## Lu2Si2O7 (C2/m), +3% biaxial strain in the (001) plane
PBE results
maximum first-shell bond length around silicon: 1.654 angstrom
strain component in the direction normal to (001): -3.165 %

## Ge₂Si₅ (Cm), 2 GPa
PBEsol results
maximum first-shell bond length around silicon: 2.393 angstrom
volume change: -2.165 %

## SnGeSi (C2/m), +1% biaxial strain in the (001) plane
PBEsol results
maximum first-shell bond length around silicon: 2.595 angstrom
strain component in the direction normal to (001): -0.707 %

## C54-titanium disilicide, (001) biaxial strain, ε = -1%
PBE results
maximum first-shell bond length around silicon: 2.773 angstrom
strain component in the direction normal to (001): 0.248 %

## Ge₃Si₁₁ (Imm2), uniaxial strain ε = -1.5% along [100]
PBEsol results
maximum first-shell bond length around silicon: 2.389 angstrom
mean transverse normal strain: 0.317 %

## La₂HgPbSi₂ (Imm2), uniaxial strain ε = +0.75% along [100]
PBEsol results
maximum first-shell bond length around silicon: 2.639 angstrom
mean transverse normal strain: -0.239 %

## Gd₂GeSi (Amm2), (001) biaxial strain, ε = -0.8%
PBEsol results
maximum first-shell bond length around silicon: 2.539 angstrom
strain component in the direction normal to (001): 0.355 %

## SnSi₄Ge₅ (Imm2), (001) biaxial strain, ε = +2%
r2SCAN results
maximum first-shell bond length around silicon: 2.450 angstrom
strain component in the direction normal to (001): -1.452 %

## TiNbSi₂ (Cmmm), (001) biaxial strain, ε = -1.2%
PBEsol results
maximum first-shell bond length around silicon: 2.953 angstrom
strain component in the direction normal to (001): 1.221 %

## SnSi₂O₆ (C2), (010) biaxial strain, ε = +2.4%
PBE results
maximum first-shell bond length around silicon: 1.651 angstrom
strain component in the direction normal to (010): -0.559 %

## GeSi₂O₆ (C222), uniaxial strain ε = +0.8% along [100]
PBE results
maximum first-shell bond length around silicon: 1.628 angstrom
mean transverse normal strain: -0.279 %

## CePtSi2 (Cmcm), +0.5% biaxial strain in the (100) plane
PBE results
maximum first-shell bond length around silicon: 2.449 angstrom
strain component in the direction normal to (100): -0.455 %

## PdNi₃GeSi₃ (Pm), uniaxial strain ε = +1% along [010]
PBE results
maximum first-shell bond length around silicon: 2.677 angstrom
mean transverse normal strain: -0.454 %

## LaTi₃Si₄ (Pm), (010) biaxial strain, ε = -2.4%
r2SCAN results
maximum first-shell bond length around silicon: 3.144 angstrom
strain component in the direction normal to (010): 1.767 %

## Pb₃Si₅ (Pmm2)
r2SCAN results
maximum first-shell bond length around silicon: 2.666 angstrom

## orthorhombic tridymite (silicon(IV) oxide) (C222₁), (100) biaxial strain, ε = +2%
PBE results
maximum first-shell bond length around silicon: 1.628 angstrom

## GeSiN₂O (P2₁), (100) biaxial strain, ε = +1.5%
PBE results
maximum first-shell bond length around silicon: 1.751 angstrom
strain component in the direction normal to (100): -0.853 %

## ZnSiO3 (C2/m), +2% uniaxial strain along [010]
PBE results
maximum first-shell bond length around silicon: 2.004 angstrom
mean transverse normal strain: -0.387 %

## PbGe2SiO8 (C2), +1% uniaxial strain along [100]
PBE results
maximum first-shell bond length around silicon: 1.649 angstrom
mean transverse normal strain: -0.183 %

## Ni₄SiGe₃ (Pm), uniaxial strain ε = +1% along [010]
PBEsol results
maximum first-shell bond length around silicon: 2.427 angstrom
mean transverse normal strain: -0.427 %

## MnP-type nickel monosilicide (Pnma), 8 GPa
r2SCAN results
maximum first-shell bond length around silicon: 2.611 angstrom
volume change: -4.050 %

## Cs₂SiP₂ (Ibam), uniaxial strain ε = -0.5% along [010]
PBEsol results
maximum first-shell bond length around silicon: 2.280 angstrom
mean transverse normal strain: 0.107 %

## TiSi₂O₆ (C2), uniaxial strain ε = -2.4% along [010]
PBE results
maximum first-shell bond length around silicon: 1.636 angstrom
mean transverse normal strain: -0.009 %

## Ni2GeSi (Pmc21)
PBE results
maximum first-shell bond length around silicon: 2.785 angstrom